First-principles data

With r2SCAN, we obtain for La2ZnSnO6 (R-3) an average volume per atom of 13.0 Å3/atom.
With r2SCAN, we obtain for Nb$_{13}$Au$_3$ (Pmmm) an average volume per atom of 17.9 Å3/atom.
Calculations on Ba2CaBi2 (Cmc21) with r2SCAN+rVV10 yield an average volume per atom of 43.4 Å3/atom.
Calculations on BaLaCuCoO$_5$ (P4mm) with r2SCAN+U yield an average volume per atom of 13.4 Å3/atom.